Calculated properties

Q: What does r2SCAN give for the (20-1) surface of Ta4CN (C2/m)?
A: The surface energy is 2.33 J/m².

Q: What does r2SCAN give for a (010)-oriented surface of Bi₄Ta₂O₁₁ (No. 2)?
A: The surface energy is 0.59 J/m².

Task: estimate the r²SCAN+rVV10 result for a (202̄1)-oriented surface of LiGa₅ (No. 191) (remark: perhaps lowered by a distortion).
Answer: surface energy 0.23 J/m²

Q: What does r2SCAN give for a (110)-oriented surface of Ta₂Au (No. 136)?
A: The surface energy is 2.35 J/m².

Task: estimate the r2SCAN result for a (022̄1)-oriented surface of CdSiF₆ (No. 148).
Answer: surface energy 0.57 J/m²

Q: What does PBEsol give for a (130)-oriented surface of Li₂BaAu₃ (No. 63)?
A: The surface energy is 0.66 J/m².

Q: What does r2SCAN give for a (401̄)-oriented surface of Pd₄AuB (No. 12)?
A: The surface energy is 1.57 J/m².

Task: estimate the PBEsol result for a (211)-oriented surface of L12 NbZn₃ (No. 221).
Answer: surface energy 2.25 J/m²

Task: estimate the r2SCAN result for a (111)-oriented surface of Sc₂TcSi₂ (No. 127).
Answer: surface energy 2.00 J/m²

Q: What does r2SCAN give for a (11̄1)-oriented surface of In₂₄Al₇SbN₃₂ (No. 1)?
A: The surface energy is 1.42 J/m².

Q: What does r²SCAN+rVV10 give for a (100)-oriented surface of Sc₅Ru (No. 12)?
A: The surface energy is 1.23 J/m².

Task: estimate the r2SCAN result for a (111̄)-oriented surface of La₄Nd₄O₇S₄ (No. 8) (remark: may be polar).
Answer: surface energy 0.65 J/m²